YMn4Ni8 in P6/mmm was studied in r²SCAN, where its V/N equals 12.9 Å³/atom.